- 3C-SiC:In (F-43m, 0.926% of Si sites, [In] = 4.5×10²⁰ cm⁻³), periodic charge-neutral doping, pristine r2SCAN lattice constants, SOC not included: TASK on r2SCAN geometries (remark: not checked against measurements; its carriers are neither clearly free nor bound; the valence band edge is ill-defined) theoretical onset of the impurity band in the gap (minority spin, VBM set to zero) 0.02 eV, in-gap IB weight on In (minority spin, ↓) 9 %